crystal & case & theory & remark & transition level above valence band of amorphous In3GaZn2O8 (0/-1) [eV] \\
\hline
interstitial-type N defect near the boundary of non-crystalline HfO$_2$ on non-crystalline In$_3$GaZn$_2$O$_8$ & 0.6 Å into the amorphous In3GaZn2O8 from interface 2, bonded to 2 O at charge +3, bonded to 2 Hf + 1 In + 1 O at charge -1 & TASK & one site in one model; the glass itself may hold the carrier; includes a wider rearrangement of the stack; the same calculation in HSE06 missed its lab check & 1.82 \\